perovskite-type CaTiO₃ co-doped on the Ca sublattice with 1 La and 1 Na per 8 formula units, configuration: lowest-energy found, stress: none, space group: Pm, axes: pseudocubic (a ≤ b ≤ c) by r2SCAN+rVV10 (remark: not checked against measurements; the perovskite cell's tilts and polarity may come from its cation order; the cell is polar, so this may be a frozen ferroelectric's response; includes local shifts around the defects) → ionic polarization from formal charges 11.9 μC/cm²
anatase TiO2 with 2 In for Ti and 1 W for Ti in 16 formula units, lowest arrangement found, stress-free, space group C2, the ideal anatase cell's axes a ≤ b by r2SCAN+rVV10 (remark: not checked against measurements; the cell is polar, so this may be a frozen ferroelectric's response; includes local shifts around the defects) → ionic polarization from formal charges 1.8 μC/cm²
rutile cell of 8 TiO₂ formula units with 2 Ti replaced with Y and 1 O atom removed, lowest arrangement found, (110) film clamped to the lattice of SnO2, space group Imm2, the ideal rutile cell's axes a ≤ b by r2SCAN+rVV10 (remark: not checked against measurements; for one orientation of the dopants; the film keeps a shear from its dopants' order; undoped rutile TiO2 comes out much too soft; includes local shifts around the defects) → ionic polarization from formal charges 11.4 μC/cm²